DFT results

[N12] RbCo3O6, film with its surfaces parallel to the (010) planes, ca. 13 Å thick, in the ordered crystal's own setting: WF = 5.55 eV
[DFT (r2SCAN)] Nb6Co2BiSb (No. 6): polycrystalline shear wave velocity = 2.594 km/s, Θ_D (elastic) = 328.7 K
[DFT (r2SCAN)] (100)-oriented Rh3CuGa4 surface (No. 139), 8.0 Å thick film: E_surf = 1.34 J m-2
[hybrid DFT (HSE06)] (101)-oriented Hf2Ni surface (No. 140), 10.0 Å thick film: electronic DOS in a window of about ±0.2 eV centered on the Fermi energy = 0.678 states/eV per atom